First-principles data

* Pt5Zn4Ga (space group Pmmm), (111) surface: r²SCAN γ_surf 1.4 J m-2
* LuCa2S3 (space group P-3m1): r²SCAN rigidity modulus 52 GPa, modulus of elasticity 127 GPa
* Be3I4Br2 (space group Pna21): HSE06+D3 ν (strongest IR line, HSE06) 422 1/cm, HSE06 integrated intensity of the strongest infrared band 1492 km/mol per formula unit, summed intensity of all IR-active modes per unit volume with the HSE06 hybrid functional 10.69 km/mol per Å³, HSE06 IR intensity ratio I_max/ΣI 51 %, highest Γ-point phonon frequency without LO–TO splitting (HSE06) 567 1/cm
* InFe2CuSe4 (space group I-42m): PBEsol+U, on the structure from r2SCAN+U, of the electrons alone, at long wavelengths linear birefringence 0.126, optical index n 3.107
* TaSe3 (space group P21/m), (10-2) surface: r2SCAN+rVV10 γ_surf 0.3 J m-2
* Pt2RhHf2MgSb3 (space group P3m1): r²SCAN total magnetic moment per atom 0.0 μ_B/atom
* TiMnGeO5 (space group P-1): derived from displacements and Berry phases for the dielectric response (r2SCAN+U) wavenumber of the lowest infrared-active vibration 77 1/cm
* Sn2ZrO6 (space group Pnnm): DD-r2SCANH with spin-orbit coupling excess of the smallest direct bandgap over the fundamental bandgap at the DD-r2SCANH level 0.00 eV